Simulation summary

| Formula | System | Functional | Remark | Result |
|---|---|---|---|---|
| an extra Mo atom in amorphous In2O3 | mean over cells' lowest sites | PBEsol on r2SCAN geometries | not checked against measurements; a learned potential made the glass; charge or spin leaves the guest in some cells; a charge between them is left out, as it didn't stay on the guest; inside a band | (6+/0) defect level above the top of the valence band 1.42 eV |
| gas-phase reaction GaH3(NMe3) → GaH3 + NMe3 | - | r2SCAN-D4//PBE0-D3(BJ) | this method missed its lab check | DH_298 (bond dissociation enthalpy) 109.5 kJ mol⁻¹ |
| cyclo[CH2CH2CH2CH2CH2CH2CH2CH2]* → cyclo[CH2CH2CH2CH2CH2CH2CH2CH]* + H* on Ru(0001) | - | rev-vdW-DF2 | not checked against measurements | ΔrE for separately adsorbed species -0.15 eV |
| Ir_5 cluster adsorbed on Pt(111) | not reacted with the substrate | RPBE | the same calculation in r2SCAN+rVV10 missed its lab check | energy of the heaped or upright form less the flat-lying form 0.14 eV |
| gas-phase reaction Ge(OtBu)2 → Ge(OtBu) + OtBu | - | a collision-limit estimate on ωB97M(2)//PBE0-D3(BJ) | not checked against measurements | upper bound on log10(k∞/s⁻¹) at 200 °C -23.5; upper bound on log10(k∞/s⁻¹) at 300 °C -15.9; upper bound on log10(k∞/s⁻¹) at 400 °C -10.5 |
| YAG (YAG) | B_{O} | DD-RSH-CAM | this charge state isn't settled | B–O nearest-neighbour bond length for charge +5 1.44 Å; distance of the B atom from the lattice site, charge +5 2.43 Å; B–O nearest-neighbour bond length for charge +3 1.46 Å; distance of the B atom from the lattice site, charge +3 1.59 Å; B–O nearest-neighbour bond length for charge +2 1.50 Å; distance of the B atom from the lattice site, charge +2 1.28 Å |
| Si(100)-(2×1), with one H on each dimer atom | reaction Si-H* + TaCl5 → Si-TaCl4* + HCl (ligand exchange on a hydrogen-ended surface), 1.18 nm² cell | transition-state theory on rev-vdW-DF2//r2SCAN+rVV10 | not checked against measurements | log10 of the pseudo-first-order rate constant (s⁻¹) for reaction of a free site with the gas at 1 Torr and 100 °C -6.3; log10 of the pseudo-first-order rate constant (s⁻¹) for reaction of a free site with the gas at 1 Torr and 200 °C -4.8; log10 of the pseudo-first-order rate constant (s⁻¹) for reaction of a free site with the gas at 1 Torr and 300 °C -3.7; log10 of the pseudo-first-order rate constant (s⁻¹) for reaction of a free site with the gas at 1 Torr and 400 °C -3.0; log10 of the rate constant (s⁻¹) for reaction from the adsorbed state at 100 °C -3.8; log10 of the rate constant (s⁻¹) for reaction from the adsorbed state at 200 °C -0.3 |
| P21/c Hf0.5Zr0.5O2 co-doped with 6.25% Gd and 3.12% Ti on the cation sublattice, charge-compensated by vacancies on 1.56% of O sites | σ = 0, single SQS configuration, Zr15Hf14Gd2TiO63 | r2SCAN+rVV10 | - | β angle 99.1 °; cell volume per cation 35.00 Å3 |
| clean (-111)-oriented slab of monoclinic HfO2 | etch step SF4(g) → F (on 1 Hf) + SF3 (on 2 Hf and 1 O) (SF4 breaking its S-F bond), 1.31 nm^2 surface supercell | r2SCAN+rVV10 | - | ZPE correction to the reaction energy (separated reactants → product) 0.02 eV |
| gaseous Zr(iPr)(OMe)3⁻ | doublet, anion of: isopropyltrimethoxozirconium | ωB97X-D3(BJ) | the ion is at best metastable | ∠(O–Zr–O)_max 158 ° |
| Al2O3 glass | reaction Al-O + HF → Al-F + H-O of one molecule with one Al-O bond, breaking one 1.88 Å bond, chosen for its low saddle-point energy, between an attacked Al with 5 O ligands and a leaving O linking 3 Al at 94° and 131° to the bond | PBE0-D3(BJ) on r2SCAN+rVV10 geometries | barely checked against measurements; a learned potential made the glass; other bonds change too; probably about 0.2 eV too low, to judge by coupled cluster on molecules; the search is unsure in glasses with a metal; includes the molecule's move from another atom, where it may react more easily; next to no barrier is left with zero-point energy | ETS − E(lowest state of the molecule beside the bond) 0.04 eV |
| the reaction Ti(cyclo[CCHCHCHCH])(N(CH3)2)3* → Ti(N(CH3)2)3* + cyclo[CCHCHCHCH]* on Si-terminated TiSi(210) (axes b < c < a) | - | RPBE//rev-vdW-DF2 | this method puts whole depositions too far uphill | ΔrE for separately adsorbed species -0.48 eV |